DFT results

formula & symmetry & functional & formation energy from the elements [eV per atom] \\
\hline
Cs$_{3}$AgO & #194 & r2SCAN meta-GGA & -0.68 \\